Computed values

1. MgGeN2 (space group I-42d): PET-OMAD-S (machine-learned potential) formation energy -0.69 eV atom⁻¹
2. Os$_2$B$_3$ (space group #194): DFT-r2SCAN volume 9.6 A^3/atom
3. V$_4$W$_5$ (010) surface (space group #12), 8.6 Å thick: HSE03 E$_{vac}$ − E$_F$ 4.88 eV
4. FeCo$_2$Al$_3$ (110) surface (space group #123), 6.0 Å thick: GAM (remark: doubtful) E$_{vac}$ − E$_F$ 4.59 eV
5. CaCoF$_5$ (space group #15), Bi$_\text{Ca}$, site fraction 1/4: DFT-PBEsol (remark: not the ground state) calculated largest energy gap near the Fermi level 0.821 eV, calculated HOMO-LUMO gap 0.000 eV
6. Ti$_3$PdPt$_2$In$_3$ (space group #174): DFT-r2SCAN (remark: doubtful: the cell and its end members may not have kept one structure) mixing enthalpy with respect to P$\bar{6}$2m TiPdIn and P$\bar{6}$2m TiPtIn 4.235 meV per atom
7. LaAuO$_3$ (100) surface (space group #11), 11.4 Å thick: DFT-HSE06 IP 5.19 eV
8. Ag$_4$Cu (100) surface (space group #129), 11.4 Å thick: DFT-HSE06 electronic DOS in a window of about ±0.2 eV centered on the Fermi energy 0.262 states/eV per atom
9. BiSF (space group #62), sheet, 2L: vdW-DF2 IP 6.40 eV
10. Sc$_3$Pd$_7$ (100) surface (space group #12), 21.1 Å thick: HSE12s calculated band gap 0.00 eV
11. CdSnO$_2$ (space group #1), V$_\text{O}^{0}$ (next to 3 Cd and 1 Sn), 24 atoms per supercell, pure elements as reference: PBEsol+D3 formation energy E$_f$ 3.59 eV
12. Fr2TaSCl5 (space group I4mm): DFT-PBEsol calculated largest energy gap near the Fermi level 2.251 eV, calculated HOMO-LUMO gap 2.251 eV
13. MoAs$_2$ (100) surface (space group #36), 9.7 Å thick: DFT-HSE06 calculated band gap 0.00 eV [experiment: bulk MoAs2 (C2/m): band gap = 0 eV (a metal, no gap)]
14. orthorhombic CaZrO$_3$: MS0 electron band mass 0.84 m_0
15. In$_3$Ga$_2$Te$_5$ (010) surface (space group #12), 8.5 Å thick: DFT-HSE06 E$_{vac}$ − E$_F$ 4.63 eV
16. Be2HgZnS4 (space group Cm), (010) surface, 7.3 Å film: DFT-r2SCAN IP 6.35 eV
17. Na2HgF4 (space group C2/m): DFT-PBEsol formation energy -2.15 eV atom⁻¹
18. ScPdCuSn (space group #216), Pd$_\text{Cu}^{0}$, 32 atoms per supercell, pure elements as reference: DFT-HSE06 (remark: doubtful: it includes the strain energy of another functional's geometry) formation energy E$_f$ -1.10 eV
19. InNbO$_4$ (010) surface (space group #13), 17.4 Å thick: HSE03 calculated band gap 4.58 eV
20. Cu$_2$AlBS$_4$ (100) surface (space group #82), 10.1 Å thick: DFT (LDA) IP 5.76 eV
21. PdBiTe (space group #198), H$_\text{i}^{0}$, 24 atoms per supercell, pure elements as reference: DFT-HSE06 (remark: doubtful: it includes the strain energy of another functional's geometry) formation energy E$_f$ 0.60 eV
22. InMnF$_3$ (100) surface (space group #40), 6.1 Å thick: DFT-HSE06 (remark: not the ground state) CBM depth below vacuum 2.24 eV
23. Mo$_7$Ag (space group #123), C$_\text{i}^{0}$, supercell of 32 atoms: SG4 electronic DOS in a window of about ±0.4 eV centered on the Fermi energy 0.792 states/eV per atom
24. Hf$_3$TiN$_4$Se$_2$ (space group #8): DFT-HSE06 (remark: doubtful: it includes the strain energy of another functional's geometry) formation energy -1.67 eV atom⁻¹
25. Ca$_2$Ni$_3$CuGa$_4$ (space group #115), Cu$_\text{Ni}^{0}$ (5-fold site), supercell of 30 atoms: r2SCAN+rVV10 electronic DOS in a window of about ±0.4 eV centered on the Fermi energy 0.524 states/eV per atom
26. ZrTiC$_2$ (11$\bar{2}$0) surface (space group #166), 6.4 Å thick: DFT (LDA) (remark: doubtful: it includes the strain energy of another functional's geometry) surface energy σ 3.54 J m-2
27. Ca$_3$Pd$_2$Ag (space group #123), V$_\text{Pd}^{0}$, 24 atoms per supercell, pure elements as reference: DFT-HSE06 (remark: doubtful: it includes the strain energy of another functional's geometry) formation energy E$_f$ 1.54 eV
28. CV$_2$ (space group #164), Fe$_\text{V}$, site fraction 1/18: MS-B86bl (remark: doubtful: it includes the strain energy of another functional's geometry) substitution energy E$_{sub}$ 1.41 eV
29. CaIn$_2$O$_4$ (space group #63), F$_\text{O}$ (next to 2 Ca and 3 In), site fraction 1/16: SevenNet-0 (machine-learned potential) substitution energy E$_{sub}$ -0.32 eV
30. Nb$_5$Ru (space group #12), Ta$_\text{Nb}$ (site 1 of 3), site fraction 1/20: HSE12s electronic DOS in a window of about ±0.4 eV centered on the Fermi energy 0.705 states/eV per atom
31. hexagonal U$_3$O$_8$ (10$\bar{1}$0) surface, 5.9 Å thick: DFT-PBEsol (remark: doubtful) E$_{vac}$ − E$_F$ 3.59 eV
32. TaMo$_{10}$ (100) surface (space group #12), 16.8 Å thick: vdW-DF-C09 electronic DOS in a window of about ±0.2 eV centered on the Fermi energy 0.700 states/eV per atom